| Compound | Symmetry | Theory | Result |
|---|---|---|---|
| Cr2Mn3Al | P4/mmm | PET-OMat-S (machine-learned potential) | lowest zone-centre optic mode frequency (negative when imaginary) 134.6 1/cm |
| AuNiSn₂ | P2₁/m | DFT-r2SCAN | heat of formation -0.07 eV atom⁻¹ |
| Hf₃Ir₄Si₄ | Immm | vdW-DF2 | density of states N(E) averaged over approximately EF ± 0.4 eV 0.471 states/eV per atom |
| Co₂Fe₃MnPd₄ | Pmm2 | HSE03 | calculated Eg 0.00 eV |